Calculated properties

When the etch step (*O)3SnF + HF(g) → (*O)2SnF2···*OH (HF adding across the Sn-O back bond; Sn in place of the reacting Si atom) on hydroxylated α-cristobalite SiO2(101) (4.9 OH/nm², single silanols) (1.63 nm² supercell) is calculated with HSE06-D3(BJ)//r²SCAN+rVV10 with a ωB97M-V cluster correction (remark: r2SCAN+rVV10 missed its lab check on barriers), the energy of the transition state with respect to the infinitely separated reactants is -0.20 eV and the activation energy of the reverse reaction is 0.58 eV.
We ran LAK on Cu2ZrIn (Fm-3m) (r2SCAN structure) and found that its product of bulk resistivity and electron mean free path, ρ₀λ, for constant mean free path is 13.2 ×10⁻¹⁶ Ω m².
We ran DD-PBE0 on r²SCAN+rVV10 geometries on Ca2HfO4 (Ruddlesden-Popper) ((001)-oriented film, -2% in-plane biaxial strain, Pbca phase) (remark: not checked against measurements) and found that its computed band gap is 7.0 eV.
When Ni(C2H4NO2)(H2O)4+ + C2H4NO2- = Ni(C2H4NO2)2(H2O)2 + 2 H2O (in aqueous solution) (ligand, in any protonation state: glycinate) is calculated with LC-ωPBE-D3(BJ)/SMD//B3LYP-D4 with no outer waters (remark: the same calculation in ωB97M-V/SMD missed its lab check; the method's mean absolute error on like measurements is 8.8 log units), the binding constant expressed as log10 K at 25 °C is 12.0.
When breakdown of HCOOH* into HCO* and OH* on an Mo(110) surface carrying a preadsorbed Cl layer of 5.3 atoms per nm² (1.12 nm² surface supercell) is calculated with RPBE//rev-vdW-DF2 (remark: the layer rearranges into a higher form than its reference, and a lower one may exist), the forward barrier Ea,fwd, referenced to the adsorbed reactant is 0.30 eV, the reverse activation energy relative to the separately adsorbed products is 1.48 eV and the ETS(covered) − ETS(clean), both relative to the gas phase is 0.85 eV.
We ran LAK on r²SCAN geometries on P6_3mc GaN with a substitutional Cd_Ga concentration of 9.2×10²⁰ cm⁻³ (2.08% of Ga sites) (periodic neutral impurities, r2SCAN lattice of the undoped host, spin-orbit coupling neglected) (remark: the same calculation in HSE06 missed its lab check) and found that its shift of the absorption edge to higher energy is -0.017 eV.
We ran RPBE on O migration by the interstitial mechanism in W (Im-3m) (path: the lowest for long-range travel) (remark: the same calculation in PBEsol missed its lab check) and found that its migration volume (positive if pressure raises the barrier) is -0.5 Å³, its minimum ∂Em/∂ε_biax over orientations, (110) plane, tensile strain positive is -134 meV/%, its maximum ∂Em/∂ε_biax over orientations, (110) plane, tensile strain positive is 49 meV/%, its (∂Em/∂ε)_min over orientations, uniaxial stress along [100], tension positive is -106 meV/% and its max. dE_m/dε over orientations (uniaxial stress ∥ [100], tensile ε > 0) is 59 meV/%.
We ran RPBE-D3//r²SCAN+rVV10 on bare Si(111)-(2×2) with adatoms and rest atoms, with adsorbed SiH4 (not dissociated, surface concentration 0.65E14 cm-2) (remark: the same calculation in r2SCAN+rVV10 missed its lab check) and found that its adsorption energy, defined as E(adsorbate/surface) − E(surface) − E(free adsorbate) is -0.22 eV.
We ran r²SCAN+rVV10 on one O2 molecule on free-standing pristine monolayer 1H-MoS2 (in its physisorption well) and found that its magnetic moment from the integrated net spin density is 2 μB.
When the reaction [C2H5O]* + MoF6 → F* + [C2H5O]MoF5 at a full inhibitor layer of ethanol (bound by EtOH → C2H5O* + ½ H2; 6.7 per nm²) on bare TiN(100) (1.78 nm² cell) is calculated with optB88-vdW//r²SCAN+rVV10 (remark: not checked against measurements; from a constrained structure, not a true saddle), the energy of the transition state with respect to the separated reactants is -0.02 eV.
When a freestanding Hf0.5Zr0.5O2 membrane with (110) faces and 8 cation layers, derived from the polar oIII polymorph (Pca2_1) (bare slab strained biaxially to +1.5%, with c as the polar axis and Hf planes alternating with Zr planes) is calculated with HSE06 on r²SCAN+rVV10 geometries (remark: not checked against measurements), the surface energy (mean of both faces, relative to the equally strained crystal) is 1.5 J/m^2, the total energy minus that of the strain-free bulk P21/c structure is 535.3 meV per cation, the energy of the corresponding bulk at the same strain with respect to unstrained monoclinic (P21/c) bulk is 86.7 meV per cation and the absolute vacuum-level difference between the two surfaces is 0.00 eV.
When the ligand transfer F* + HCl → Cl* + HF, which hands Cl to a top Mg atom (originally bonded to 5 F) on MgF2(110) surface (surface unit cell of 1.58 nm²) is calculated with rev-vdW-DF2//r²SCAN+rVV10 (remark: r2SCAN+rVV10 missed its lab check on barriers; no saddle was found; the ligand ends on another atom), the E(TS) − E(adsorbed state) is 1.18 eV.
When a Li_Ni center in MnP-type nickel monosilicide is calculated with DFT (PBEsol) (remark: not checked against measurements), the Ω_rel is 2.4 Å³, the dE_f/dε for biaxial strain in the (001) plane, tension positive is -39 meV/% and the slope of defect formation energy vs. axial tensile strain, uniaxial stress in the [100] direction is -10 meV/%.
When adsorbed Ni(PF3) on the Ni-terminated (100) surface of δ-Ni2Si (axis convention b < a < c) is calculated with rev-vdW-DF2, the shortest adsorbate-to-substrate Ni–Si bond distance is 2.34 Å, the nearest-neighbor distance from adsorbate Ni to surface Ni is 2.39 Å, the Ni–P bond length in the adsorbate is 2.07 Å and the F–P bond length in the adsorbate is 1.58 Å.
We ran LAK ΔSCF on r²SCAN geometries on a Ga atom (neighbours O at 1.94, 1.95, 1.95 and 2.05 Å; H at 1.62 Å; nearest metal Ga at 2.93 Å; 1.62 Å from the defect) at an O vacancy holding one H (charge -1; as H on metal; the missing O was bonded to 3 Ga; nearest metals Ga at 1.6 Å, Ga at 1.9 Å, Ga at 2.4 Å, Ga at 3.2 Å and Ga at 3.5 Å) in non-crystalline Ga2O3 (remark: not checked against measurements; a learned potential made the glass; metals trap two of the electrons, and in HSE06 such forms are almost never as stable as charge +1; without the cell's charged background, about 0.2 eV higher per unit of positive charge) and found that its EB(Ga 2p) − ⟨EB(Ga 2p, defect-free film)⟩ is 0.21 eV.
We ran RPBE//rev-vdW-DF2 on dissociation of adsorbed AlCl3 into AlCl2* and Cl* on Al-terminated RuAl(100) (remark: no saddle was found on the path) and found that its peak energy of the proposed reaction pathway with respect to the adsorbed reactant is 0.51 eV and its barrier along the proposed path, relative to the gas-phase reactant is -1.16 eV.
We ran HSE06 on r²SCAN geometries on an O atom (bonded to 1 In, 2 Ga and 1 Zn; to 2 Ga and 1 Zn without the defect; 3.84 Å from the defect) at an O vacancy (charge +2; the missing O was bonded to 2 In and 1 Zn; nearest metals In at 2.1 Å, In at 2.4 Å, Zn at 2.7 Å, Ga at 3.1 Å and Zn at 3.4 Å) in non-crystalline In–Ga–Zn oxide with [In]:[Ga]:[Zn] = 2:1:2 (remark: such values missed their lab check; a learned potential made the glass) and found that its ¹⁷O QCC (C_Q) is 2.64 MHz.
When a short-circuited TaN(111)/Hf0.5Zr0.5O2(001)/TaN(111) capacitor with a polar Pca2_1 film and Ta-terminated electrodes (NaCl-type TaN strained onto a cation-ordered film of 6 cation planes, sharp-interface monodomain model, polarization relative to the cubic CaF₂-type structure) is calculated with r²SCAN+rVV10 (remark: the same calculation in HSE06 missed its lab check; the film is so thin that its interfaces distort its middle; an electrode reconstructed), the electron barrier Φe at the interface with negative bound polarization charge is 1.06 eV, the conduction-band offset from the electrode Fermi level (P toward the interface) is 1.65 eV, the p-type Schottky barrier with polarisation pointing away from the interface is 3.60 eV and the hole barrier height for polarization directed toward the interface is 3.01 eV.
When N-doped Pca2₁ HfO2 with N substituting on 3.12% of the anion sublattice and compensating O vacancies on 1.56% of O sites (0 GPa, relaxed Hf32O61N2 supercell, single domain, 1-axis on the long axis, 3-axis on the polarization vector as defined from cubic fluorite) is calculated with r²SCAN+rVV10 (remark: not checked against measurements), the C44 is 93 GPa, the C55 is 94 GPa and the C66 is 131 GPa.
We ran DFT (r2SCAN) on a Ga atom (with a share of the trapped electrons; neighbours O at 1.89, 2.01 and 2.06 Å; nearest metal Ga at 2.63 Å; 1.43 Å from the defect) at an O vacancy (charge 0; the missing O was bonded to 2 Ga and 1 Zn; nearest metals Ga at 1.4 Å, Ga at 1.5 Å, Zn at 2.1 Å, Ga at 2.8 Å and Ga at 3.7 Å) in non-crystalline In–Ga–Zn oxide with [In]:[Ga]:[Zn] = 2:1:1 (remark: a learned potential made the glass) and found that its sphere-projected s population difference for the same atom (defective minus defect-free) is 0.08.
When the cleavage of the B–N bond by aqueous F⁻ in the B(OH)2-NHSiH3 cluster model of SiBN (3 additional explicit H₂O, etchant at 1 mol L⁻¹, alternative pathway (associative) rather than the lowest found) is calculated with DLPNO-CCSD(T)/CBS//B3LYP-D4 plus ωB97M-V/SMD solvation (remark: this method missed its lab check), the effective activation Gibbs energy at 25 °C (maximum rise above the lowest preceding minimum, reactants included) is 86.5 kJ mol⁻¹.
We ran r²SCAN + Boltzmann transport with a constant relaxation time on PdAsS (P213) (r2SCAN structure) (remark: this method missed its lab check on Hall coefficients for a constant mean free path; the mean Hall coefficient's sign depends on the scattering that is assumed) and found that its weak-field ordinary Hall coefficient at 295 K is -4.28 ×10⁻¹⁰ m³/C.
When the gas-phase ion-pair formation e⁻ + SnH2Me2 → SnHMe2⁺ + H⁻ + e⁻ is calculated with ωB97M-V//ωB97X-D3(BJ) (remark: not checked against measurements), the 0 K thermochemical limit for the reaction is 9.13 eV.
We ran B2GP-PLYP-D3(BJ)//ωB97X-D3(BJ) on the dissociative (e,2e) ionization of gas-phase TaF4(NH2) to NH2⁺ and neutral TaF4 (remark: not checked against measurements) and found that its 0 K thermochemical limit for the reaction is 15.35 eV.